First-principles data

According to r2SCAN+rVV10, OH on Si-CH3-terminated α-cristobalite SiO2(101) (4.9 Si-CH3 per nm²) (coverage 0.61 × 10¹⁴ cm⁻², molecular state) (remark: at best metastable, as a reacted form is lower in r2SCAN+rVV10) has a shortest hydrogen bond (O-H···O, from the adsorbate's H to the acceptor) of 2.16 Å and a largest change in O-H bond length on adsorption of 0.005 Å.